Simulation summary

Compound; Symmetry; Functional; Result
GaAuYLa; F-43m; r²SCAN; "interband ε2 (3 eV) 8.6; interband ε2 (5 eV) 7.4"
In3Ag2Sc3; P-62m; r²SCAN; "interband ε2 (0.5 eV) 64; interband ε2 (0.75 eV) 33; interband ε2 (1 eV) 42; interband ε2 (1.25 eV) 28; interband ε2 (1.5 eV) 19; interband ε2 (2 eV) 17"
AgIr2La2; Immm; r²SCAN; "interband ε2 (0.5 eV) 34; interband ε2 (0.75 eV) 38; interband ε2 (1 eV) 22; interband ε2 (1.25 eV) 21; interband ε2 (1.5 eV) 25; interband ε2 (2 eV) 14"
Pd6SrSi4; P-6m2; r²SCAN; "interband ε2 (0.5 eV) 59; interband ε2 (0.75 eV) 45; interband ε2 (1 eV) 45; interband ε2 (1.25 eV) 37; interband ε2 (1.5 eV) 20; interband ε2 (2 eV) 11"
Nb5Pt4Cu; P4/mmm; r²SCAN; "interband ε2 (0.5 eV) 60; interband ε2 (0.75 eV) 42; interband ε2 (1 eV) 35; interband ε2 (1.25 eV) 37; interband ε2 (1.5 eV) 36; interband ε2 (2 eV) 29"
SnInZn2Rh4; P4/mmm; r²SCAN; "interband ε2 (0.5 eV) 13; interband ε2 (0.75 eV) 16; interband ε2 (1 eV) 23; interband ε2 (1.25 eV) 23; interband ε2 (1.5 eV) 20; interband ε2 (2 eV) 21"
In3AgLa3Ge2; P-62m; r²SCAN; "interband ε2 (0.5 eV) 42; interband ε2 (0.75 eV) 52; interband ε2 (1 eV) 36; interband ε2 (1.25 eV) 34; interband ε2 (1.5 eV) 27; interband ε2 (2 eV) 24"
CuTaGe2; P4/nmm; r²SCAN; "interband ε2 (0.5 eV) 35; interband ε2 (0.75 eV) 41; interband ε2 (1 eV) 26; interband ε2 (1.25 eV) 21; interband ε2 (1.5 eV) 29; interband ε2 (2 eV) 29"
fcc Tm; -; r²SCAN; "interband ε2 (3 eV) 10; interband ε2 (5 eV) 2.7"
TlMg2Li; Fm-3m; r²SCAN; "interband ε2 (0.5 eV) 21; interband ε2 (0.75 eV) 4.1; interband ε2 (1 eV) 30; interband ε2 (1.25 eV) 36; interband ε2 (1.5 eV) 38; interband ε2 (2 eV) 60"
ordered ScSe0.5S0.5; P63/mmc; r²SCAN; "interband ε2 (0.5 eV) 62; interband ε2 (0.75 eV) 49; interband ε2 (1 eV) 28; interband ε2 (1.25 eV) 15; interband ε2 (1.5 eV) 14; interband ε2 (2 eV) 10"
Pd2Y2La; P4/mbm; r²SCAN; "interband ε2 (0.5 eV) 87; interband ε2 (0.75 eV) 45; interband ε2 (1 eV) 33; interband ε2 (1.25 eV) 26; interband ε2 (1.5 eV) 23; interband ε2 (2 eV) 18"
NiCo3Si8; Pm-3m; r²SCAN; "interband ε2 (0.5 eV) 36; interband ε2 (0.75 eV) 19; interband ε2 (1 eV) 6.7; interband ε2 (1.25 eV) 3.6; interband ε2 (1.5 eV) 3.2; interband ε2 (2 eV) 4.6"
SrCo2P4; I4/mmm; r²SCAN; "interband ε2 (0.5 eV) 32; interband ε2 (0.75 eV) 18; interband ε2 (1 eV) 12; interband ε2 (1.25 eV) 11; interband ε2 (1.5 eV) 9.0; interband ε2 (2 eV) 14"
ZnPtSrGe2; I-4m2; r²SCAN; "interband ε2 (3 eV) 15; interband ε2 (5 eV) 6.7"
Nb3SiN; Cmcm; r²SCAN; "interband ε2 (0.5 eV) 76; interband ε2 (0.75 eV) 54; interband ε2 (1 eV) 50; interband ε2 (1.25 eV) 39; interband ε2 (1.5 eV) 30; interband ε2 (2 eV) 23"
Pb3Zr5S; P63/mcm; r²SCAN; "interband ε2 (3 eV) 14; interband ε2 (5 eV) 13"
Pt3ZnO8; R-3m; r2SCAN+rVV10; "interband ε2 (3 eV) 2.2; interband ε2 (5 eV) 9.1"
Pt4RhLa; Cmmm; r²SCAN; "interband ε2 (3 eV) 15; interband ε2 (5 eV) 7.7"
Rh2ErGe2; I4/mmm; r²SCAN; "interband ε2 (0.5 eV) 47; interband ε2 (0.75 eV) 39; interband ε2 (1 eV) 31; interband ε2 (1.25 eV) 24; interband ε2 (1.5 eV) 20; interband ε2 (2 eV) 16"
CaLa2ScTe4; P2/m; r2SCAN+rVV10; "interband ε2 (3 eV) 3.5; interband ε2 (5 eV) 8.2"
Pd5Ca2Sb2; P4/mmm; r²SCAN; "interband ε2 (0.5 eV) 26; interband ε2 (0.75 eV) 25; interband ε2 (1 eV) 26; interband ε2 (1.25 eV) 25; interband ε2 (1.5 eV) 14; interband ε2 (2 eV) 15"
LiCo2Ge; Fm-3m; r²SCAN; "interband ε2 (3 eV) 9.4; interband ε2 (5 eV) 5.1"
ordered Ba0.5Sr0.5Pt5; Pmmm; r²SCAN; "interband ε2 (0.5 eV) 99; interband ε2 (0.75 eV) 53; interband ε2 (1 eV) 45; interband ε2 (1.25 eV) 39; interband ε2 (1.5 eV) 29; interband ε2 (2 eV) 22"